| Formula | System | Functional | Remark | Result |
|---|---|---|---|---|
| clean copper (111) surface | (cyclopentadienyl)trimethoxohafnium adsorbed, A = 0.88 nm² per cell | transition-state theory on optB88-vdW//r2SCAN+rVV10 | not checked against measurements | Ea(molecular desorption, 250 °C) in the Arrhenius rate law 0.97 eV; log10 of the molecular desorption rate constant in s⁻¹ at 150 °C 8.6; log10 of the molecular desorption rate constant in s⁻¹ at 250 °C 10.8; log10 of the molecular desorption rate constant in s⁻¹ at 350 °C 12.3 |
| free-standing (110) slab of monoclinic (P21/c) ZrO₂ with 8 cation layers | H₂O uptake: 4 per 39 Å² per face | LDA on r2SCAN+rVV10 geometries | not checked against measurements | E_form from bulk monoclinic P21/c and free molecular H₂O at 0 K -331.7 meV per cation |